First-principles data

Calculations on a Si atom (bonded to 2 H, and to O of the surface) of intact adsorbed SiH2 on amorphous SiO2 with 4.1 OH groups/nm² (areal coverage of 0.69 per square nanometer) with r²SCAN ΔSCF on r²SCAN+rVV10 geometries (remark: its lab check passed, but had no case like this; one small patch, and a learned potential made the glass; the surface is metastable, as it has a lower form; at best metastable, as a reacted form is lower) yield a Si 2p3/2 core-level binding energy (CLBE, from the surface's pre-adsorption vacuum level, aligned to one measured peak) of 106.16 eV, a XPS chemical shift of Si 2p3/2 from the substrate component of -2.70 eV, a ΔBE_initial(Si 2p3/2) vs. substrate peak of -2.49 eV and a final-state contribution to the Si 2p3/2 core-level shift relative to the substrate peak of -0.21 eV.

Calculations on the gas-phase reaction Sb(nPr)3 → Sb(nPr)2 + nPr with PBE0-D3(BJ) yield a bond dissociation energy at 298 K (as an enthalpy) of 229.8 kJ mol⁻¹ and a ΔS(298 K, 1 bar) for the reaction of 204 J/(mol K).

With r²SCAN+rVV10, we obtain for the reaction RuCpEt(CO)2 → Ru(C5H5)Et(CO)* + CO (RuCpEt(CO)2 = dicarbonyl(cyclopentadienyl)(ethyl)ruthenium) on amorphous TiO2 with 4.1 OH/nm² (1.46 nm² of surface per supercell) (remark: not checked against measurements; one patch of a glass that a learned potential made) an adsorbed-product state energy with respect to the isolated reactants of 0.86 eV, a net reaction energy with reactants and products at infinite separation of 1.16 eV and an energy of desorption of the volatile product of 0.30 eV.

Calculations on the reaction Mo(C6H6)* → Mo(cyclo[CCHCHCHCHCH])* + H* on Si-terminated tetragonal MoSi2(112) precovered with 9.7 Si per nm² (1.24 nm² cell) with rev-vdW-DF2 (remark: this method puts whole depositions too far uphill; the surface itself rearranges; the layer rearranges into a lower form than its reference; the layer has a lower arrangement that the search missed) yield a surface reaction energy ΔE, each adsorbate in its own cell of 0.29 eV.

Calculations on aqueous [Ta(C2H2O3)(OH)3(H2O)] (distorted octahedral, singlet, ligand bound by 1 alcohol O and 1 carboxyl O; ligand, in any protonation state: glycolate) with B3LYP-D4/C-PCM with no outer waters yield an O–H bond length of the H with the most positive partial charge of 0.972 Å, a zero point energy E_ZP of 282.2 kJ mol⁻¹ and a ligancy of Ta of 6.

Calculations on adsorbed F atom on O-precovered Mo(110), O precoverage 8.0 × 10¹⁴ cm⁻² (slab area 1.12 × 10⁻¹⁴ cm² per cell) with r²SCAN+rVV10//rev-vdW-DF2 (remark: the same calculation in rev-vdW-DF2 missed its lab check on clean surfaces) yield an adsorption energy, with more negative values meaning stronger binding of -5.01 eV and an adsorption energy difference from the bare surface (positive if weaker) of 0.13 eV.

Calculations on the oxygen-nitrogen pair (O_{i}–N_{i}) in Si (charge 0, spin 1/2, about Cs symmetry, nucleus: Si with 1 N at 1.75 Å and 3 Si at 2.32 to 2.42 Å, 2.72 Å from the atom with the most spin) with r²SCAN on HSE06 geometries (remark: this charge is never the stable one; the isotropic part lacks core polarization) yield an isotropic part of the ²⁹Si hyperfine tensor of -34.8 MHz and an anisotropic ²⁹Si hyperfine constant b (A∥ = a + 2b) of -1.93 MHz.

Calculations on the WSSe/WSe2 heterobilayer with AbA BcB stacking (top layer Se-W-S from the bottom up) (site letters run upward, cations lowercase and anions uppercase, layers constrained to equal in-plane lattice constants) with HSE06 on r²SCAN+rVV10 geometries (remark: not checked against measurements) yield an absolute Γ-point VBM position (referenced to the vacuum above) of -6.054 eV, a proportion of the valence-band-edge state localised in layer 1 from the bottom of 19 %, a proportion of the valence-band-edge state localised in layer 2 from the bottom of 81 %, a vacuum-aligned CBM at K (top-side vacuum reference) of -4.189 eV, a layer-resolved CBM weight (layer 1, numbered bottom to top) of 0.00 % and a layer-resolved CBM weight (layer 2, numbered bottom to top) of 100 %.

With LAK on r²SCAN geometries, we obtain for an In atom (with a share of the trapped electrons; neighbours O at 2.11, 2.20, 2.20, 2.22 and 2.49 Å; nearest metal In at 2.84 Å; 2.12 Å from the defect) at an O vacancy (charge 0; the missing O was bonded to 3 In and 1 Ga; nearest metals In at 2.0 Å, In at 2.1 Å, In at 2.3 Å, Ga at 2.6 Å and In at 3.5 Å) in amorphous multicomponent oxide with In, Ga and Zn cations in a mole ratio of 5:1:3 (remark: such values missed their lab check, which had only other elements; a learned potential made the glass; it may ionize in a larger cell; the sign means little, as η is near 1) a C_Q (e²qQ/h) of ¹¹⁵In of -198 MHz and an asymmetry parameter η of the electric field gradient tensor of 0.91.

Calculations on V_{Ta}-mediated Ti_{Ta} diffusion in θ-TaN (space group P-6m2) (path: the lowest for long-range travel within one plane) with RPBE (remark: not checked against measurements) yield a lowest principal value of the elastic dipole difference, saddle point minus orientation-averaged ground state (positive = expansive) of 0.1 eV, a second-largest eigenvalue of the migration dipole tensor P_sad − ⟨P_gs⟩, ground state averaged over its orientations, positive sign for dilation of 2.0 eV and a highest principal value of the activation elastic dipole tensor (saddle point minus orientation-averaged ground state, positive for expansion) of 16.1 eV.

With HSE06 at r²SCAN's lattice, we obtain for the hydrogen-magnesium pair (H_{i}–Mg_{Al}) in alpha-Al2O3 (space group R-3c) (charge +2, C1 symmetry, local vibrational mode: the 3rd highest of 3, a bend or wag of H across its bond to O) a wave number within the harmonic approximation of 1078 cm-1.

With rev-vdW-DF2, we obtain for the band of the N-H stretch of hydrogen-bonded NH bonded to Hf and Si (one mode per cell) at the reacting site after the step N-H* + HfCp(NMe2)3 → N-Hf(C5H5)(NMe2)2* + HNMe2 on NH2/NH-terminated β-Si3N4(0001) (6.0 NH2 nm⁻², 6.0 NH nm⁻²) (computational cell 1.5 nm² in area) (remark: such values missed their lab check in r2SCAN+rVV10; the product may have lower forms) a wave number (harmonic) of 3228 cm-1.

With RPBE//r²SCAN+rVV10, we obtain for the reaction Ga(OH)2* + F* → Ga vacancy + GaF(OH)2(g) at a top Ga atom (originally bonded to 3 F and 2 O) on fluorinated β-Ga2O3(010) with 11.6 F/nm² (periodic surface cell, 1.37 nm² in area) (remark: not checked against measurements; the surface is metastable, as it has a lower form) an E_des of the etch product of 2.63 eV.

With RPBE, we obtain for the hcp Ru(0001) / 7 atomic planes of bcc Mo(110) / hcp Ru(0001) junction (listed from the bottom up, matched at 15:14:15 surface cells, strained by up to 1.8%, each crystal's close-packed rows turned from the last one's by 11° then 11°) (remark: the same calculation in r2SCAN missed its lab check; an idealized interface) a W_ad of the Mo/upper Ru interface of 4.25 J m⁻².

Calculations on a Ga atom (bonded to 4 O; 2.48 Å from the defect) at interstitial H (charge +1; as a hydroxyl; nearest metals Ga at 2.5 Å, Zn at 2.5 Å, Zn at 2.9 Å, In at 3.1 Å and In at 3.4 Å) in amorphous InGaZnO4 with a low mass density of 5.24 g cm⁻³ with HSE06 on r²SCAN geometries (remark: such values missed their lab check; a learned potential made the glass) yield a ⁷¹Ga NMR quadrupolar coupling parameter C_Q of -16.0 MHz.

Calculations on substitutional Ga on the Al site at the (111) intrinsic stacking fault in AlSb (space group F-43m) (q = 0, with respect to the same defect in the bulk) with r²SCAN (VASP) (remark: not checked against measurements) yield an E_seg (hexagonal stacking, 0.5 Å from the fault midplane toward the cation face) of 0.009 eV, a segregation energy E_seg (negative if favourable) in locally hexagonal stacking, 3.1 Å from the fault centre on the anion-face side of 0.004 eV, a relative energy of the site with local cubic stacking 4.0 Å from the fault midplane on the cation-face side of 0.005 eV and a relative energy of the site with local cubic stacking 11.2 Å from the fault midplane on the cation-face side of 0.000 eV.